Calculated properties

Ni(PF3)4 adsorbed on the hydroxylated α-Al2O3 (0001) surface (15.3 bridging OH nm⁻²), undissociated, 0.73 molecules/nm² by r²SCAN+rVV10 => deformation energy of the surface 0.03 eV, deformation energy of the adsorbate 0.03 eV, interaction energy of the deformed adsorbate and surface -0.81 eV, nonlocal dispersion term of the adsorption energy -0.50 eV
B1 ZrN, migration of the O interstitial, path: the lowest for long-range travel by r2SCAN (remark: not checked against measurements) => lowest principal value of the saddle's elastic dipole less the ground state's orientation average (positive if it expands the crystal) -18.7 eV, middle principal value of the saddle's elastic dipole less the ground state's orientation average (positive if it expands the crystal) 12.7 eV, highest principal value of the saddle's elastic dipole less the ground state's orientation average (positive if it expands the crystal) 22.5 eV
CH3CHCH2(ads) on Ir(111) by detailed balance with unit sticking on r²SCAN+rVV10//rev-vdW-DF2 (remark: the same calculation in rev-vdW-DF2 missed its lab check on binding energies) => log10 of the desorption rate constant in s⁻¹ (200 °C) 1.2, log10 of the desorption rate constant in s⁻¹ (300 °C) 4.1, log10 of the desorption rate constant in s⁻¹ (400 °C) 6.0
B3-type AlN with cation-site occupancies of 16.7% Li and 16.7% V, cell and ions relaxed to zero stress, single Al32Li8V8N48 SQS cell by r²SCAN+rVV10 (remark: an electronic state is unsure) => mean Bader charge of Al 2.49 e, mean Bader charge of V 1.97 e, mean Bader charge of Li 0.87 e, mean Bader charge of N -2.13 e